the gas-phase dissociative electron attachment e⁻ + TiCpF2 → TiCpF + F⁻ was studied in PBE0-D3(BJ)//ωB97X-D3(BJ) (remark: not checked against measurements), where its thermochemical reaction threshold ΔE(0 K) equals 2.79 eV.
wurtzite AlN with Ca on 25% of the cation sites and Ta on 12.5% of the cation sites (stress-free, one quasi-random Al30Ca12Ta6N48 cell) was studied in r2SCAN (remark: the same calculation in r2SCAN+rVV10 missed its lab check), where its k_t² equals 19.7 %.
the aqueous cleavage of the Si-O bond of Si(CH3)2(OH)-OSi(OH)3 (a cluster model of a low-k organosilicate) by F⁻ (3 further explicit waters, etchant at 1 mol/L, direct path with no adduct) was studied in r2SCAN-D4/SMD//B3LYP-D4 (remark: this method missed its lab check; a lower path may exist), where its Gibbs free energy of activation ΔG‡ at 25 °C for the greatest climb from the reactants or any previously reached minimum equals 105.4 kJ/mol and its log10 of the Eyring rate constant per bond (s⁻¹) at 25 °C and 1 M etchant equals -5.7.
An O atom (neighbours Ga at 1.84 Å (which has 4 O), Ga at 1.90 Å (5 O), In at 2.19 Å (4 O); 3.21 Å from the defect) at an O vacancy holding one H (charge 0; as H on metal; the missing O was bonded to 3 In; nearest metals In at 1.9 Å, In at 2.1 Å, Ga at 3.2 Å, In at 3.3 Å and In at 3.5 Å) in amorphous indium gallium oxide with an atomic In:Ga ratio of 1:1 was studied in LAK on r2SCAN geometries (remark: a learned potential made the glass; it may ionize in a larger cell; this form is never the stable one in HSE06), where its spin-up minus spin-down s-electron count in the atomic PAW sphere equals 0.011 electrons and its l = 1 projected spin population in the atom's PAW augmentation sphere equals 0.067 electrons.
HfCl₄ on an amorphous SiO₂ film surface with [OH] = 4.1 nm⁻² (molecular adsorbate, areal density 0.69 nm⁻²) was studied in CCSD(T)-corrected RPA+rSE//r2SCAN+rVV10 (remark: not checked against measurements; distant slab atoms move, so it may depend on the cell's size; one small patch, and a learned potential made the glass; the surface is metastable, as it has a lower form), where its Ead (negative values indicate attraction to the surface) equals -1.26 eV.
Within RPBE//rev-vdW-DF2, Si₃H₈* + F* → SiH₃SiH₂SiH₂* + HF* on the Si-terminated PtSi(011) surface (b < a < c) (remark: only an estimate, as no saddle converged) is found to have a ΔE‡ from the separately adsorbed reactants of 1.92 eV.
Within r2SCAN, a free-standing 0.56 nm diameter [111] nanowire of Ag (space group Fm-3m) (10 atoms per repeat, 300 K, current along the wire) (remark: not checked against measurements; partly reconstructed from the ideal cut) is found to have a ballistic conductance G with a rigid -0.2 eV shift of the Fermi level of 3.00 G₀, a ballistic conductance G with a rigid -0.1 eV shift of the Fermi level of 3.00 G₀, a ballistic conductance G with a rigid +0.1 eV shift of the Fermi level of 3.00 G₀ and a ballistic conductance G with a rigid +0.2 eV shift of the Fermi level of 2.95 G₀.
An H atom (of a hydroxyl; nearest O at 0.979 and 2.02 Å; its O has Ga at 1.92 Å (which has 5 O), Zn at 2.09 Å (4 O), Zn at 2.13 Å (4 O)) at interstitial H (charge +1; as a hydroxyl; nearest metals Zn at 2.4 Å, Zn at 2.4 Å, Zn at 2.4 Å, Ga at 2.4 Å and In at 2.7 Å) in amorphous InGaZnO4 of low density (5.53 g/cm³) was studied in HSE06 on r2SCAN geometries (remark: such values missed their lab check, which had only other elements; a learned potential made the glass), where its C_Q(²H) equals 0.255 MHz and its η (EFG) equals 0.05.
An In atom (bonded to 6 O at 2.06 to 2.45 Å) (the lower in coupling of 2 such) in amorphous mixed oxide of indium, gallium and zinc in the atomic proportions 2:2:1 (pristine structure from quench run 6) was studied in r2SCAN with semicore states (remark: such values missed their lab check, which had only other elements; a learned potential made the glass), where its ¹¹⁵In NMR quadrupolar coupling parameter C_Q equals -208 MHz.
CH₃CCHCCH₂* dissociation into CH₂CCHCCH₂* + H* on ScSi(010) (Sc/Si termination, c < a < b setting) was studied in r2SCAN+rVV10//rev-vdW-DF2 (remark: the same calculation in rev-vdW-DF2 missed its lab check), where its reaction barrier measured from the adsorbed reactant equals 1.15 eV.
Within HSE06 on r2SCAN geometries, an O atom (bonded to 4 In; 3.94 Å from the defect) at interstitial H (charge -1; as H on metal; nearest metals In at 1.9 Å, In at 2.3 Å, In at 2.9 Å, Ga at 3.1 Å and Ga at 3.4 Å) in amorphous mixed oxide of indium, gallium and zinc in the atomic proportions 10:1:1 (remark: such values missed their lab check; a learned potential made the glass; usually not the lowest form at this charge) is found to have a ¹⁷O NMR quadrupolar coupling parameter C_Q of 1.58 MHz.
polar orthorhombic (Pca21) HfO2 with Al on 6.25% of the cation sites and compensating vacancies on 1.56% of the O sites ((001) film at -3% biaxial strain, one quasi-random Hf30Al2O63 cell, lowest unconstrained path found for polarization reversal in 32 formula units) was studied in HSE06 on r2SCAN+rVV10 geometries (remark: not checked against measurements; the path passes a structure below both polar states), where its ferroelectric switching barrier equals 36.7 meV per formula unit.
the gas-phase dissociative ionization e⁻ + GaMe2F → GaMeF⁺ + CH3 + 2 e⁻ was studied in B2GP-PLYP-D3(BJ)//ωB97X-D3(BJ) (remark: not checked against measurements), where its thermochemical reaction threshold ΔE(0 K) equals 10.42 eV.
Within PBE0-D3(BJ)//ωB97X-D3(BJ), the gas-phase ion-pair formation e⁻ + Cu(acac)(PH3) → Cu(acac)⁻ + PH3⁺ + e⁻ (acac: acetylacetonato) (remark: not checked against measurements) is found to have a thermochemical reaction threshold ΔE(0 K) of 10.74 eV.
Within r2SCAN+rVV10, a free-standing (110) film of 3 cation layers cut from tetragonal (P42/nmc) ZrO2 (indexed on a 3.6 × 3.6 × 5.2 Å cell, bare) (remark: not checked against measurements; the film left that phase as it relaxed, and what it became depends on the search) is found to have an excess stress per surface in the direction of the 5.08 Å cell edge (positive values tensile) of 1.07 N/m, a half the slab's total excess 2D stress perpendicular to the 5.08 Å lattice vector (tensile positive) of 2.14 N/m and a magnitude of the excess shear stress per face along the 5.08 Å cell edge of 0.03 N/m.
gaseous NbH (name: niobium monohydride) was studied in ωB97M-V//ωB97X-D3(BJ) (remark: not checked against measurements), where its vertical ionization potential equals 6.93 eV, its IE_ad equals 6.92 eV and its EA_v equals 0.70 eV.